DFT results

rev-vdW-DF2 predicts that Hf in place of one Ni atom 0.7 Å below the Si-terminated NiSi2(111) surface has a Hf z-coordinate relative to the top atoms of the clean slab (positive towards vacuum) of -0.10 Å, an off-centre displacement of the hafnium atom of 0.62 Å, a distance from the hafnium atom to its nearest silicon neighbor of 2.66 Å, a net charge on hafnium (Bader partitioning) of 1.26 e and a max. host atom displacement of 0.61 Å.
rev-vdW-DF2 gives Ni/Si-terminated NiSi(111) with one Si atom in the outermost plane replaced by Hf (b < a < c setting) a Hf z-coordinate relative to the top atoms of the clean slab (positive towards vacuum) of 0.23 Å, an off-centre displacement of the hafnium atom of 0.41 Å, a distance from the hafnium atom to its nearest nickel neighbor of 2.47 Å, a distance from the hafnium atom to its nearest silicon neighbor of 2.79 Å, a net charge on hafnium (Bader partitioning) of 1.34 e and a max. host atom displacement of 0.27 Å.